DFT results

Crystal	Space group	Method	Formation energy [eV per atom]
LaSc₂Zn	#99	HSE	-0.11
Sr₂HfAlO₆	#225	LDA	-3.42